Calculated properties

We ran r2SCAN+rVV10 on the reaction Ge-H* + Si2H6 → Ge-SiH2(SiH3)* + H2 on Ge(100)-(2×1), with one H on each dimer atom (1.28 nm² cell) (remark: other bonds change too) and found that its H-H separation at the saddle point (bond formed in the reaction) is 0.81 Å, its Si–Ge separation at the saddle point for the bond that forms is 3.84 Å, its Ge–H separation at the saddle point for the bond that breaks is 2.27 Å, its Si–H separation at the saddle point for the bond that breaks is 2.00 Å, its lower bound on the magnitude of the imaginary vibrational frequency at the transition state is 266 cm^-1 and its ZPE correction to the transition-state energy, relative to the separated reactants is 0.00 eV.

When the reaction Si-H* + Si3H8 → Si-SiH(SiH3)2* + H2 on Si0.5Ge0.5(100)-(2×1), with one H on each dimer atom (1.22 nm² cell) is calculated with r2SCAN+rVV10 (remark: one random arrangement of the alloy), the H-H separation at the saddle point (bond formed in the reaction) is 0.80 Å, the Si-Si separation at the saddle point (bond formed in the reaction) is 3.80 Å, the shorter of the two scissile silicon–hydrogen bond distances at the transition state is 2.14 Å, the silicon–hydrogen distance in the transition state for the longer of the two such bonds broken in the reaction is 2.36 Å and the lower bound on the magnitude of the imaginary vibrational frequency at the transition state is 264 cm^-1.

When the reaction Si-H* + Ge2H6 → Si-GeH2(GeH3)* + H2 on Si(110) surface with each topmost Si atom capped by one hydrogen atom (1.25 nm² cell) is calculated with r2SCAN+rVV10, the H-H separation at the saddle point (bond formed in the reaction) is 1.08 Å, the Ge–Si separation at the saddle point for the bond that forms is 2.86 Å, the Si–H separation at the saddle point for the bond that breaks is 1.70 Å, the Ge–H separation at the saddle point for the bond that breaks is 1.88 Å and the lower bound on the magnitude of the imaginary vibrational frequency at the transition state is 1379 cm^-1.